Computed values

With r²SCAN molecular dynamics, we obtain for the recoil ejection of N from the surface of bare β-Si3N4(10-10) (kick along the outward normal to the N atom, which has 2 N-Si bonds to the surface and is outermost, 1.32 nm² cell at 0 K, one trajectory after a recoil of 10.2 eV) a peak restoring force on N of 7.93 eV/Å, a N height change z − z0 at the peak restoring force of 0.80 Å, an outgoing angle θ_out measured from the normal as the N gets clear of the surface of 27 °, a lateral kinetic energy of the N atom as it clears the surface of 0.25 eV, a substrate kinetic energy as the nitrogen atom escapes from the surface of 0.68 eV and a maximum atomic displacement in the slab as the N atom clears the surface of 0.62 Å.